First-principles data

HSE06 run on MgHf2C (R3m), Cl substituting for C, 1 in 7 finished: average DOS within approximately ±0.4 eV of the Fermi level = 0.410 states/eV per atom
CAM-B3LYP run on trigonal Ga5AlAsSb5 (P3m1, #156) (remark: doubtful: the run may have ended in a false, metastable or unconverged electronic or spin state) finished: theoretical largest spacing between adjacent energy levels near the Fermi level = 1.141 eV, theoretical energy of the lowest unoccupied state relative to the highest occupied state = 1.141 eV
r2SCAN run on (100)-oriented monoclinic Fe5Pd7 surface (C2/m, #12), 19.8 Å film finished: surface energy γ = 2.2 J/m²
mBJ run on rhombohedral BiFeO3 (R3c), K substituting for Bi, 1 in 8 finished: total magnetization of the cell = 2 Bohr magnetons, max. atomic spin moment ms = 3.998 Bohr magnetons